Computed values

Compound; Case; Method; Remark; Result
a-SiO2 with 4.1 surface OH sites per nm²; band of the antisymmetric deformation of SiH3 bonded to O (2 modes per cell) at the reacting site before the step O-H* + O-SiH3* → (O)2SiH2* + H2 (earlier: SiH3(NiPr2) binds at O-H and loses NiPr2 as HNiPr2), simulation cell of 1.5 nm²; r²SCAN+rVV10; "such values missed their lab check in r2SCAN+rVV10; one small patch, and a learned potential made the glass"; "mean harmonic wavenumber weighted by IR intensity 961 cm^-1; harmonic wavenumber with deuterium substituted for hydrogen 694 cm^-1"
bare Mo(110); reaction MeSH → CH3S* + H* (MeSH = methanethiol), 1.12 nm² cell; RPBE//r²SCAN+rVV10; not checked against measurements; reaction energy before product desorption, relative to the separated reactants -2.44 eV
amorphous In-Ga-Zn oxide (In:Ga:Zn = 2:1:1); "O atom (bonded to 1 In, 1 Ga and 1 Zn; 3.24 Å from the defect) at interstitial H (charge +1; as a hydroxyl; nearest metals In at 2.4 Å, In at 2.5 Å, Ga at 2.6 Å, In at 2.8 Å and In at 3.0 Å)"; r2SCAN meta-GGA; "not checked against measurements; a learned potential made the glass; without the cell's charged background, about 0.2 eV higher per unit of positive charge; with the core hole its sign may differ"; "initial-state O 1s core-level binding energy shift relative to the O average in the defect-free film -0.19 eV; initial-state O 1s core-level shift (CLS) from the same atom's binding energy in the pristine structure 0.08 eV"
gas-phase dissociative electron attachment e⁻ + IrMeF3 → IrF3 + CH3⁻; -; r²SCAN-D4//ωB97X-D3(BJ); "not checked against measurements; a ground state's spin is unsure"; thermochemical reaction threshold ΔE(0 K) 2.44 eV
silicon (100) surface, 2×1 dimer reconstruction, with one hydrogen atom on each dimer atom; reaction Si-H* + SiH4 → Si-SiH3* + H2, supercell area of 1.18 nm²; ωB97M-V//r²SCAN+rVV10; not checked against measurements; "reaction energy before product desorption, relative to the separated reactants -0.14 eV; reaction energy from the separated reactants to the separated products -0.09 eV; product desorption energy 0.05 eV"
PH2 on Al/Ni-terminated NiAl(110); -; r²SCAN+rVV10//rev-vdW-DF2; the same calculation in rev-vdW-DF2 missed its lab check; formation energy w.r.t. PH3(g) + H2(g) -1.20 eV
gas-phase dissociative ionization e⁻ + TaF5(py) → TaF5⁺ + pyridine + 2 e⁻; py: pyridine; B2GP-PLYP-D3(BJ)//ωB97X-D3(BJ); not checked against measurements; thermochemical reaction threshold ΔE(0 K) 14.93 eV
the reaction Co(CH2CCH2)* → Co* + CH2CCH2* on Co(0001); -; harmonic transition-state theory on r²SCAN+rVV10//rev-vdW-DF2; "the same calculation in rev-vdW-DF2 missed its lab check on barriers; the program warned about an electronic state"; "log10(k_f/s⁻¹) at 200 °C 5.4; log10(k_f/s⁻¹) at 300 °C 6.7; log10(k_f/s⁻¹) at 400 °C 7.7; log10(k_rev/s⁻¹) at 300 °C, per site at unit coverages 11.5"